DFT results

We ran GGA-PBEsol on a Rh atom occupying a Ge lattice site in cubic Mn2CoGe [F-43m] (1 out of 8) (remark: doubtful) and found that its substitution energy is 1.37 eV.
When a Sn atom occupying a Ga lattice site in hexagonal Zr4GaC2P [P-6m2] (1 out of 4) is calculated with revTPSS, the density of electronic states g(E) within roughly 0.4 eV on either side of the Fermi level is 0.381 states/eV per atom.
We ran vdW-DF3-opt2 on the tetragonal TiNbGe(101) surface [P4/nmm] (9.7 Å thick layer) and found that its density of electronic states g(E) within roughly 0.2 eV on either side of the Fermi level is 1.011 states/eV per atom.
We ran r²SCAN on Se substituting for Sb (8-fold site) in BaSnZnSb2 [Cc] (1 in 12) and found that its cell parameter a is 4.823 Å, its b-axis lattice constant is 17.57 Å, its lattice constant c is 7.448 Å, its mean dopant-site bond length (CN = 8) is 3.182 Å and its ΔV/V (per-atom volumes) is -0.684 %.
When Rb2Te5 [C2/m] is calculated with GW (G0W0 from r2SCAN), the calculated minimum vertical band gap is 1.516 eV.
When a Ti atom occupying a Sn lattice site in cubic IrSn2 [Fm-3m] (1 out of 16) is calculated with GGA-PBEsol (remark: doubtful), the substitution energy is -1.09 eV.
When a two-dimensional crystal of tetragonal PH4I [P4/nmm] (number of layers: 3) is calculated with TASK, the calculated energy gap is 4.49 eV.
When the tetragonal MgY2Ga2(100) surface [P4/mbm] (11.0 Å thick layer) is calculated with r²SCAN, the surface energy γ is 1.42 J/m2.
We ran GW (G0W0 from r2SCAN) on a Bi atom occupying an As lattice site in hexagonal CaGa2As2 [P63/mmc] (3.57% Bi-doped) and found that its calculated largest energy gap near the Fermi level is 0.592 eV and its calculated energy gap between occupied and unoccupied states is 0.592 eV.
We ran GGA-PBEsol on a Zn atom occupying an Ag lattice site in tetragonal AgCu3 [P4/mmm] (25% Zn-doped) and found that its density of electronic states g(E) within roughly 0.4 eV on either side of the Fermi level is 0.293 states/eV per atom.
We ran HSE on neutral antisite W on the Mn sublattice (site 4 of 4) in trigonal ordered W0.75Mo0.25Mn2 [P3m1] (36-atom supercell) and found that its density of electronic states g(E) within roughly 0.4 eV on either side of the Fermi level is 0.828 states/eV per atom.
We ran r²SCAN on an Au atom occupying a Mg lattice site in tetragonal MgTi2Sn [P4/mmm] (1 out of 8) and found that its substitution energy is -0.70 eV.
When a sheet of CoFCl [P21/m] (2 layers) is calculated with r2SCAN+rVV10, the orientationally averaged effective hole mass (harmonic average) is 5.274 mₑ and the largest local spin magnetic moment μ_spin is 2.633 μB.
When an Ir atom occupying a Pt lattice site (next to 2 Ga and 10 Pt) in tetragonal Pt8Ga [I4/mmm] (1 out of 24) is calculated with HSE12, the density of electronic states g(E) within roughly 0.4 eV on either side of the Fermi level is 0.633 states/eV per atom.
When a neutral N vacancy (site 1 of 2) in Al4N3P [Cmc21] (48-atom cell, from the pure elements) is calculated with GGA-PBEsol, the formation energy is 3.98 eV.
When a Li atom occupying a Ti lattice site in rock-salt TiN (1 out of 16) is calculated with HSE, the density of electronic states g(E) within roughly 0.4 eV on either side of the Fermi level is 0.315 states/eV per atom.
When the orthorhombic InAlO3(100) surface [Pnma] (5.2 Å thick layer) is calculated with HSE, the CBM depth below vacuum is 4.22 eV.
We ran HSE on a neutral Se vacancy (next to 1 Ag and 3 In) in rhombohedral AgIn4SbSe8 [R3m] (28-atom supercell) and found that its density of electronic states g(E) within roughly 0.4 eV on either side of the Fermi level is 0.179 states/eV per atom.
When monoclinic Ca4PBr5 [C2/m] is calculated with r2SCAN+SOC, the calculated energy gap is 2.46 eV.
When a Mn atom occupying a Sb lattice site (site 4 of 4) in rhombohedral Sb4Te3 [R-3m] (3.12% Mn-doped) is calculated with r2SCAN+rVV10, the cell parameter a is 4.281 Å, the lattice constant c is 84.39 Å, the mean dopant-site bond length (CN = 6) is 2.943 Å and the ΔV/V (per-atom volumes) is -1.154 %.
We ran HSE on a neutral C interstitial defect in orthorhombic LaScNi10 [Pmmm] (24-atom supercell) (remark: doubtful: the cells may be in different spin or electronic states, so their differences needn't come from the stated change) and found that its density of electronic states g(E) within roughly 0.4 eV on either side of the Fermi level is 0.311 states/eV per atom, its spin polarisation of the electronic states near the Fermi level is -7.78 %, its total magnetization of the cell is 8.305 μB and its largest local spin magnetic moment μ_spin is 0.817 μB.
When tetragonal Y4Ni8AlGaGe6 [I-42m] is calculated with PET-OMat-S (machine-learned potential), the isotropic aggregate VS is 2.554 km s⁻¹ and the Debye temperature ΘD from the average sound velocity is 338.2 K.
When rhombohedral Co3Ni2 [R-3m] is calculated with MACE-MPA-0 (machine-learned potential), the GH is 100.8 GPa, the isotropic Young's modulus in the Voigt–Reuss–Hill (VRH) scheme is 259.7 GPa, the c11 is 365.9 GPa, the c12 is 138.6 GPa, the c13 is 113.7 GPa and the c33 is 380.8 GPa.
We ran PBE0 on triclinic In2GaB7N10 [P1] and found that its calculated energy gap is 4.44 eV.
When a (010) surface slab of W2MoVO8 (about 10 Å thick, orientation given in the ordered crystal's axes, with selenium in place of the outermost oxygen) is calculated with GGA-PBEsol (remark: doubtful), the density of electronic states g(E) within roughly 0.2 eV on either side of the Fermi level is 0.519 states/eV per atom, the largest local spin magnetic moment μ_spin is 0.892 μB and the spin polarisation of the electronic states near the Fermi level is -5.06 %.
When tetragonal MnFeGa [I4mm] is calculated with HSE, the density of electronic states g(E) within roughly 0.2 eV on either side of the Fermi level is 0.190 states/eV per atom, the spin polarisation of the electronic states near the Fermi level is 58.51 % and the largest local spin magnetic moment μ_spin is 3.507 μB.
We ran r²SCAN on an Y atom occupying an Ir lattice site in tetragonal NbIr [P4/mmm] (1 out of 16) and found that its cell parameter a is 2.893 Å, its lattice constant c is 3.885 Å, its mean dopant-site bond length (CN = 12) is 2.976 Å and its ΔV/V (per-atom volumes) is 2.662 %.
When a Sn atom occupying a Co lattice site in cubic Rb2AgCoCl6 [Fm-3m] (1 out of 4) is calculated with GGA-PBEsol (remark: doubtful: the moment doesn't fit the electron count, so bands are partly filled on this k-mesh), the total magnetization of the cell is 7.832 μB and the largest local spin magnetic moment μ_spin is 2.380 μB.
We ran r²SCAN on Fe substituting for Mo (next to 6 S) in WMo3S6Te2 [P-6m2] (1 in 9) (remark: doubtful: the moment doesn't fit the electron count, so bands are partly filled on this k-mesh) and found that its calculated energy gap between occupied and unoccupied states is 0.000 eV.
We ran GGA-PBEsol on a neutral C interstitial in Hf4Cr2CN5 [P-3m1] (48-atom cell, from the pure elements) and found that its formation energy is 2.31 eV.
We ran r2SCAN-L on a neutral Na vacancy (site 1 of 3) in rhombohedral Na3HgF6 [R3] (30-atom supercell) (remark: doubtful: the average over energy may be far from the value at the Fermi level itself, and can even change the other way) and found that its density of electronic states g(E) within roughly 0.4 eV on either side of the Fermi level is 0.568 states/eV per atom.
When a Se atom occupying a N lattice site (site 6 of 6) in tetragonal HfZr4TiN6 [P4mm] (1 out of 24) is calculated with PET-OMat-S (machine-learned potential), the substitution energy is 4.63 eV.